Simulation summary

Sr2MgGa3Sn4 (P-4m2), neutral Sn vacancy (site 3 of 3), 30-atom cell, from the pure elements / MACE-MPA-0 (machine-learned potential) (remark: doubtful: it relaxed to a cell whose proportions differ from the given one's by over 8%) / E_f: 0.21 eV
tetragonal GeNb2 (I4/mcm), neutral point defect N_i, 24-atom supercell / GGA-PBEsol / DOS within ~0.4 eV of EF: 0.653 states/eV per atom